Compound	Theory	SFE change per unit solute content [mJ/m² per at.%]	γ_SF of the pure metal [mJ/m²]	Solute relaxation volume [Å3]
Ta solute in Au	r²SCAN	1.110	32.428	0.408
Hg in Ag	r²SCAN	-0.766	18.212	4.005
Te solute in Cu	r²SCAN	-9.820	51.074	13.357
In solute in Ag	r²SCAN	-1.370	18.212	4.153
Cl solute in Ag	r²SCAN	-2.168	18.212	6.503
Sb solute in Ti	r²SCAN	-34.888	349.498	2.663
Re solute in Ru	r²SCAN	0.134	702.062	1.091
Sc solute in Au	r²SCAN	0.503	32.428	1.722
Re solute in Cu	r²SCAN	-1.217	51.074	4.499
Te in Ru	r²SCAN	-44.210	702.062	6.179
Ta solute in Ag	r²SCAN	0.655	18.212	0.152
Cl solute in Au	r²SCAN	-3.389	32.428	5.056